[GGA-PBE] LiNbNCl (space group P-6m2) (remark: doubtful: the k-mesh, or the interpolation on it, may be too coarse): electronic density of states near the Fermi level (within about 0.2 eV) = 0.517 states/eV per atom
[GGA-PBEsol] Nb3CN2 (space group P-3m1), -2.4% biaxial strain in the (0001) plane: electronic density of states near the Fermi level (within about 0.2 eV) = 0.430 states/eV per atom, elastic strain energy = 19.27 meV per atom, ⟨σ_∥⟩ (tension positive) = -12.18 GPa
[r²SCAN] TiNbO4 (space group Cmmm): electronic density of states near the Fermi level (within about 0.2 eV) = 0.551 states/eV per atom
[GGA-PBEsol] Co3Ni3PdZn (space group P4mm): electronic density of states near the Fermi level (within about 0.2 eV) = 1.202 states/eV per atom, spin polarisation near the Fermi level = -71.31 %, maximum local spin moment = 1.724 μ_B